DFT results

crystal, system, functional, N↑ − N↓ at 3 Å separation, N↑ − N↓ at 3.25 Å separation, N↑ − N↓ at 3.5 Å separation
isolated neutral Kr–La atom pair, "lowest electronic state found, spin-unrestricted", scalar-relativistic r2SCAN, 3, 3, 3